DFT results

Task: estimate the r²SCAN+rVV10 result for the reaction [C2H3O2]* + HfCl4 → Cl* + [C2H3O2]HfCl3 at a full inhibitor layer of acetic acid (bound by AcOH + OH* → C2H3O2* + H2O; 0.7 per nm²) on methylated a-SiO₂ slab modeling SiOCH, bearing 2.8 Si-CH₃ groups and 1.4 OH groups per nm² (1.45 nm² supercell) (remark: one patch of a glass that a learned potential made; the slab may have a lower form).
Answer: transition-state Hf–O distance (reacting atoms) 1.99 Å, transition-state Cl–Si distance (reacting atoms) 2.18 Å, transition-state Hf–Cl distance (reacting atoms) 2.78 Å and transition-state O–Si distance (reacting atoms) 3.53 Å

Task: estimate the r²SCAN+rVV10 result for the reaction Hf(OtBu)4 → Hf(OtBu)3* + OtBu* (Hf(OtBu)4 = tetrakis(tert-butoxo)hafnium) at a full inhibitor layer of 3-hexyne (bound by hexyne → C6H9* + ½ H2; 3.4 per nm²), less one molecule per cell, on bare W(110) (1.48 nm² cell).
Answer: transition-state Hf–O distance (reacting atoms) 2.91 Å and transition-state O–W distance (reacting atoms) 2.46 Å

Q: What does r²SCAN+rVV10 give for the reaction [C2H3O2]* + HfCl4 → Cl* + [C2H3O2]HfCl3* at a full inhibitor layer of acetic acid (bound by AcOH → C2H3O2* + ½ H2; 7.6 per nm²), less one molecule per cell, on bare Ru(0001) surface (1.57 nm² supercell)?
A: The transition-state Hf–O distance (reacting atoms) is 3.05 Å, the transition-state Hf–Cl distance (reacting atoms) is 2.51 Å and the transition-state Cl–Ru distance (reacting atoms) is 2.58 Å.

Q: What does r²SCAN+rVV10 give for the reaction [C5H13O2Si]* + Hf(NMe2)4 → NMe2* + [C5H13O2Si]Hf(NMe2)3* (Hf(NMe2)4 = tetrakis(dimethylamido)hafnium) at a full inhibitor layer of trimethoxy(propyl)silane (bound by Si(nPr)(OMe)3 → SiC5H13O2* + CH2O* + ½ H2; 2.0 per nm²) on bare Mo(110) surface (1.54 nm² supercell) (remark: an unconfirmed saddle)?
A: The transition-state Hf–O distance (reacting atoms) is 2.13 Å, the transition-state Hf–N distance (reacting atoms) is 2.53 Å and the transition-state N–Mo distance (reacting atoms) is 2.40 Å.